Computed values

Task: estimate the SevenNet-l3i5 (machine-learned potential) result for Ta2TiNi3Al18 (space group C2) (remark: doubtful: it relaxed to a cell whose proportions differ from the given one's by over 8%).
Answer: energy of mixing from TiNiAl6 and TaNiAl6 in the C2 structure -0.268 meV/atom